[PBEsol] TlCuTiSe3 (space group P2_1/m): volume = 22.0 Å³ per atom
[r2SCAN-L] Ca2PtRhSi2 (space group P2_1/m), -1.5% biaxial strain in the (001) plane: calculated band-gap energy = 0.00 eV